First-principles data

transition-state theory on rev-vdW-DF2//r²SCAN+rVV10 (no better than guessing on published processes) predicts that the initial uptake of RuO4 after the inhibitor acetic acid (100 Pa; a full layer wherever it stays) on bare Cu(111) vs. methylated amorphous SiO2 standing in for SiOCH, σ(Si-CH3) = 2.8 nm⁻², σ(OH) = 1.4 nm⁻² (precursor partial pressure 10 Pa) (remark: this method missed its lab check on sticking probabilities; first steps on ideal surfaces, not a film's selectivity; one patch of a glass that a learned potential made; the limits are for a further step that takes 1 s or no time; the slab may have a lower form; this approach missed its lab check on selectivity; uptake on Cu(111) is rough; uptake on SiOCH may be too low) has a lower limit of log10 of the uptake rate on Cu(111) over that on SiOCH (150 °C) of 4.4, a lower limit of log10 of the uptake rate on Cu(111) over that on SiOCH (250 °C) of 1.8, a lower limit of log10 of the uptake rate on Cu(111) over that on SiOCH (350 °C) of 10.0, a upper limit of log10 of the uptake rate on Cu(111) over that on SiOCH (150 °C) of 12.6, a upper limit of log10 of the uptake rate on Cu(111) over that on SiOCH (250 °C) of 11.1 and a upper limit of log10 of the uptake rate on Cu(111) over that on SiOCH (350 °C) of 12.8.